First-principles data

crystal & symmetry & method & layer thickness between outermost nuclei [Å] & layer spacing in the crystal [Å] & shortest contact between layers [Å] \\
\hline
monoclinic Ce2AgBr8 & No. 12 & r2SCAN+rVV10 & 4.07 & 6.14 & 3.66 \\